DFT results

When tetragonal La-Ru-Al compound LaRuAl5 in P4/mmm, no. 123 is calculated with r2SCAN, the interband ε_2 at 0.5 eV is 57, the interband ε_2 at 0.75 eV is 25, the interband ε_2 at 1 eV is 26, the interband ε_2 at 1.25 eV is 26, the interband ε_2 at 1.5 eV is 18 and the interband ε_2 at 2 eV is 14.

When SrPt2Sb2 in P4/nmm is calculated with r2SCAN, the interband ε_2 at 3 eV is 8.1 and the interband ε_2 at 5 eV is 7.8.

We ran r2SCAN+rVV10 on WMo3Te2S6 in P-6m2 and found that its interband ε_2 at 3 eV is 15 and its interband ε_2 at 5 eV is 12.

When monoclinic La-Zn-Al compound La2Zn2Al in C2/m, no. 12 is calculated with r2SCAN, the interband ε_2 at 3 eV is 9.8 and the interband ε_2 at 5 eV is 6.8.

When monoclinic Ni3BAs in C2/m, no. 12 is calculated with r2SCAN, the interband ε_2 at 0.5 eV is 62, the interband ε_2 at 0.75 eV is 52, the interband ε_2 at 1 eV is 45, the interband ε_2 at 1.25 eV is 34, the interband ε_2 at 1.5 eV is 26 and the interband ε_2 at 2 eV is 21.

When tetragonal Zr-Al-Sn compound Zr12AlSn3 in P4/mmm, no. 123 is calculated with r2SCAN, the interband ε_2 at 3 eV is 14 and the interband ε_2 at 5 eV is 8.7.

When La6BiSe5 in C2/m is calculated with r2SCAN+rVV10, the interband ε_2 at 0.5 eV is 44, the interband ε_2 at 0.75 eV is 11, the interband ε_2 at 1 eV is 5.0, the interband ε_2 at 1.25 eV is 2.8, the interband ε_2 at 1.5 eV is 2.4 and the interband ε_2 at 2 eV is 2.5.

We ran r2SCAN on orthorhombic Ba-Mg-Zn compound Ba6Mg5Zn in Cmmm, no. 65 and found that its interband ε_2 at 3 eV is 6.9 and its interband ε_2 at 5 eV is 2.2.

We ran r2SCAN on tetragonal Ni4BP in P4/mmm, no. 123 and found that its interband ε_2 at 3 eV is 11 and its interband ε_2 at 5 eV is 7.3.

We ran r2SCAN+rVV10 on Ag2CdGeTe2Se2 in Fmm2 and found that its interband ε_2 at 3 eV is 5.5 and its interband ε_2 at 5 eV is 7.5.

We ran r2SCAN on hexagonal Mg-Ru-Ga compound Mg3Ru2Ga3 in P-62m, no. 189 and found that its interband ε_2 at 3 eV is 11 and its interband ε_2 at 5 eV is 11.

We ran r2SCAN on Ca2Zn in I4/mcm and found that its interband ε_2 at 3 eV is 1.5 and its interband ε_2 at 5 eV is 3.5.

We ran r2SCAN on hexagonal Mg-Ga compound Mg3Ga in P63/mmc, no. 194 and found that its interband ε_2 at 3 eV is 7.4 and its interband ε_2 at 5 eV is 1.2.

We ran r2SCAN on hexagonal Zr-Be compound ZrBe2 in P6/mmm, no. 191 and found that its interband ε_2 at 0.5 eV is 16, its interband ε_2 at 0.75 eV is 21, its interband ε_2 at 1 eV is 36, its interband ε_2 at 1.25 eV is 32, its interband ε_2 at 1.5 eV is 19 and its interband ε_2 at 2 eV is 11.

We ran r2SCAN on Nb6Mo5Pd in Immm and found that its interband ε_2 at 3 eV is 21 and its interband ε_2 at 5 eV is 17.

When orthorhombic K-Au compound K3Au2 in Immm, no. 71 is calculated with r2SCAN, the interband ε_2 at 3 eV is 5.8 and the interband ε_2 at 5 eV is 3.4.

When tetragonal ruthenium zinc germanide Ru2Zn2Ge in P4/mbm, no. 127 is calculated with r2SCAN, the interband ε_2 at 3 eV is 12 and the interband ε_2 at 5 eV is 8.8.

When Y3Zn4Al7 in C2/m is calculated with r2SCAN, the interband ε_2 at 0.5 eV is 86, the interband ε_2 at 0.75 eV is 43, the interband ε_2 at 1 eV is 28, the interband ε_2 at 1.25 eV is 25, the interband ε_2 at 1.5 eV is 27 and the interband ε_2 at 2 eV is 29.

We ran r2SCAN+rVV10 on orthorhombic Sb2Te in Cmcm, no. 63 and found that its interband ε_2 at 0.5 eV is 200, its interband ε_2 at 0.75 eV is 101, its interband ε_2 at 1 eV is 72, its interband ε_2 at 1.25 eV is 38, its interband ε_2 at 1.5 eV is 24 and its interband ε_2 at 2 eV is 11.

When tetragonal calcium palladium gallium germanide CaPdGaGe2 in I4mm, no. 107 is calculated with r2SCAN, the interband ε_2 at 3 eV is 13 and the interband ε_2 at 5 eV is 6.8.

When tetragonal Ni-Pd-Ag compound NiPdAg in P4/nmm, no. 129 is calculated with r2SCAN, the interband ε_2 at 3 eV is 9.3 and the interband ε_2 at 5 eV is 4.3.

When tetragonal La-Ag-In compound LaAg4In2 in I4/mmm, no. 139 is calculated with r2SCAN, the interband ε_2 at 0.5 eV is 71, the interband ε_2 at 0.75 eV is 40, the interband ε_2 at 1 eV is 33, the interband ε_2 at 1.25 eV is 31, the interband ε_2 at 1.5 eV is 29 and the interband ε_2 at 2 eV is 24.

When CaY3S4 in Pmmm is calculated with r2SCAN, the interband ε_2 at 0.5 eV is 2.1, the interband ε_2 at 0.75 eV is 23, the interband ε_2 at 1 eV is 27, the interband ε_2 at 1.25 eV is 9.1, the interband ε_2 at 1.5 eV is 4.8 and the interband ε_2 at 2 eV is 1.9.

We ran r2SCAN on tetragonal Mg-Pd-Au-In compound Mg5PdAu2In2 in P4/mbm, no. 127 and found that its interband ε_2 at 0.5 eV is 164, its interband ε_2 at 0.75 eV is 97, its interband ε_2 at 1 eV is 52, its interband ε_2 at 1.25 eV is 34, its interband ε_2 at 1.5 eV is 26 and its interband ε_2 at 2 eV is 14.